| crystal | space group | functional | formation energy from the elements [eV per atom] |
|---|---|---|---|
| CdBe2Se3 | Fdd2 | r²SCAN+rVV10 | -0.82 |
| Ga8CoSm2 | P4/mmm, no. 123 | GGA-PBEsol | -0.52 |